Calculated properties

r²SCAN+D3(BJ)-ATM run on rhombohedral Ba8V7O22 (R-3m, #166) (remark: doubtful: the run may have ended in a false, metastable or unconverged electronic or spin state) finished: DOS within ~0.4 eV of EF = 0.193 states/eV per atom, spin polarisation near the Fermi level = 87.42 %
r2SCAN run on PuO2 (Fm-3m) (remark: doubtful) finished: DOS within ~0.4 eV of EF = 0.776 states/eV per atom, spin polarisation near the Fermi level = 100 %